First-principles data

monoclinic Ga₃Al₂NP₄ in #8 / r2SCAN / theoretical electronic band gap: 1.25 eV
HgGa2S2Se2 in P1, neutral Ga vacancy (site 1 of 2), 35-atom cell, from the pure elements / PBEsol / ΔEf: 4.04 eV
hexagonal Na₃Ba₃PBi₂ in #189 / PBEsol / theoretical lowest direct band-gap energy E_dir: 0.386 eV
rhombohedral Sc₃MoO₆ in #148, substitutional Hf on the Sc site (Hf_{Sc}), 1 in 12 / r2SCAN (remark: doubtful: two programs disagree under PBEsol) / net spin magnetization integrated over the cell: 11 μB
NbIr in P4/mmm, (101) surface, 6.9 Å film / r2SCAN (remark: doubtful: the cells may differ in a second way, such as a distortion that only some of them made, so their differences needn't come from the stated change) / surface energy γ: 2.54 J m-2
CrCuAl2 in P4/mmm, neutral Cu-on-Al antisite, 32-atom cell / HSE06 / D(E) averaged from about 0.4 eV below to about 0.4 eV above EF: 0.322 states/eV per atom / spin polarization around the Fermi energy: 9.65 % / net spin magnetization integrated over the cell: 26.11 μB / highest spin magnetic moment among all atomic sites: 3.388 μB
tetragonal La₂VRh₃As₄ in #115, neutral La-site vacancy (v_{La}), 30-atom cell, from the pure elements / PBEsol / ΔEf: 4.61 eV
tetragonal SrAgTeF in #129, (100) surface plane, 4.3 Å film / HSE06 / average nearest-neighbor distance ⟨dNN⟩: 2.577 Å / film thickness t from the outermost nuclear positions: 3.508 Å / minimum atomic pair distance r_min: 2.381 Å
trigonal Ti₆GaSn₂ in #157, neutral interstitial C atom (Cᵢ), 27-atom cell, from the pure elements / optB88-vdW (remark: doubtful: it includes the strain energy of another functional's geometry) / ΔEf: -0.64 eV
monoclinic Zr₃PdPt₃As₄ in #8 / PBEsol / CBM effective mass: 0.28 m_0
FrLuS2 in P63/mmc, (11-20) surface, 4.0 Å film / HSE12 / theoretical lowest direct band-gap energy E_dir: 4.080 eV
monoclinic MgPt₂Si₂ in #12, (010) surface plane, 3.4 Å film / HSE06 / work function: 4.57 eV
PtV₂S₆, 2D sheet / vdW-DF2 / D(E) averaged from about 0.4 eV below to about 0.4 eV above EF: 0.239 states/eV per atom
trigonal MnS₂O₆F₂ (manganese(II) fluorosulfate) in #147 / MACE-MPA-0+D3(BJ) (machine-learned potential) / GH: 10.28 GPa / Hill-averaged Young's modulus: 25.23 GPa / c11: 38.02 GPa / c12: 6.14 GPa / c13: 9.98 GPa / c33: 17.49 GPa
tetragonal Co₃NiCu₃ in #107 / PET-OMat-S (machine-learned potential) (remark: without LO-TO splitting) / highest-frequency Γ mode without LO–TO splitting: 277 cm⁻¹
Nb2RuPd5 in Pbam, neutral O interstitial, 32-atom cell, from the pure elements / PBEsol / ΔEf: -0.58 eV
monoclinic Zn₅S₂SeTe₂ in #8, neutral Se interstitial (Seᵢ), 30-atom cell, from the pure elements / LDA (remark: doubtful: it includes the strain energy of another functional's geometry) / ΔEf: 1.24 eV
monoclinic LaTaN₂O in #11, (010) surface plane, 5.8 Å film / HSE06 / surface energy γ: 1.12 J m-2
orthorhombic Au₂SnBi in #59 / r2SCAN / cell volume per atom: 24.3 Å^3/atom
orthorhombic Hg₃SeTe₂ in #44, substitutional P on the Te site (P_{Te}), 1 in 10 / HSE06 / theoretical HOMO-LUMO gap: 0.000 eV
monoclinic Ta₂NbW₃C₆ in #8, neutral Ta-site vacancy (V_{Ta}) (site 2 of 2), 24-atom cell, from the pure elements / PBEsol / ΔEf: 6.33 eV
trigonal SrTa₂O₆ (strontium metatantalate) in #162, (112̄0) surface plane, 10.6 Å film / TM / electron affinity: 3.30 eV
monoclinic Ni₂Cu in #15, (001) surface plane, 4.0 Å film / HSEsol (remark: doubtful: the cells may be in different spin or electronic states, so their differences needn't come from the stated change) / magnetic moment per atom: 0.66 μB/atom
PtCu3 in Pm-3m, Si substituting for Pt, 1 in 8 / N12 / D(E) averaged from about 0.4 eV below to about 0.4 eV above EF: 0.288 states/eV per atom